A Zn atom (bonded to 4 O at 1.93 to 2.12 Å) in amorphous InGaZnO4 (cooled at 270 K/ps) (defect-free, quenched sample 7) was studied in r²SCAN with semicore states (remark: such values missed their lab check; a learned potential made the glass), where its ⁶⁷Zn NMR quadrupolar coupling parameter C_Q equals 28.1 MHz.